{"compound": "C₂PbSi", "space_group": "P3m1, no. 156", "method": "PBEsol", "net spin moment [μB per atom]": 0.00}
{"compound": "Al₃N₈TaW₃", "space_group": "Cmcm, no. 63", "method": "r2SCAN", "net spin moment [μB per atom]": 0.00}
{"compound": "Cu₃MgO₄", "space_group": "P4₂/m, no. 84", "method": "r²SCAN+U", "net spin moment [μB per atom]": 0.00}
{"compound": "S₈Sb₂Se₃Ti₄", "space_group": "P3, no. 143", "method": "r²SCAN+rVV10", "net spin moment [μB per atom]": 0.00}
{"compound": "Cs₂O₁₂PbW₃", "space_group": "P2₁3, no. 198", "method": "r2SCAN", "net spin moment [μB per atom]": 0.00}
{"compound": "H₄P₂Sr₃", "space_group": "Pna2₁, no. 33", "method": "r²SCAN+rVV10", "net spin moment [μB per atom]": 0.00}
{"compound": "barium dititanate", "space_group": "C2, no. 5", "method": "r2SCAN", "net spin moment [μB per atom]": 0.00}
{"compound": "MgPt₆U", "space_group": "P4/mmm, no. 123", "method": "r2SCAN", "net spin moment [μB per atom]": 0.00}
{"compound": "Ba₂Cs₂P₄Zn₃", "space_group": "P-3m1, no. 164", "method": "r2SCAN", "net spin moment [μB per atom]": 0.00}
{"compound": "SbSe₆TlW₂", "space_group": "Pc, no. 7", "method": "HSE06+D3", "net spin moment [μB per atom]": 0.00}
{"compound": "cuprous oxide", "space_group": "Aem2, no. 39", "method": "r²SCAN+U", "net spin moment [μB per atom]": 0.00}
{"compound": "Ca₃La₂Ni₇", "space_group": "P-3m1, no. 164", "method": "r²SCAN+rVV10", "net spin moment [μB per atom]": 0.00}